Calculated properties

r2SCAN+rVV10 gives GeSb2Te4 [Pbam, no. 55] a one-dimensional rms displacement of Ge atoms at 0 K of 0.051 Å, a one-dimensional rms displacement of Sb atoms at 0 K of 0.047 Å and a one-dimensional rms displacement of Te atoms at 0 K of 0.046 Å.

DFT-r2SCAN gives BiGaGeO5 [C2/c, no. 15] an energy above the ground-state hull of 39 meV per atom, a crystal binding energy relative to isolated atoms of 4.64 eV per atom, a mass density of 7.33 g/cc and an E_form (SOC) of -1.672 eV per atom.